formula  space group  system  functional  near-Fermi-level density of states (DOS, window half-width ≈ 0.2 eV) [states/eV per atom]  Fermi-surface average of v$_{F}$ [10⁵ m/s]
Ag2CuSn  P4/mmm  on the lattice of Pd2CuSn  r²SCAN+SOC  0.253  12.06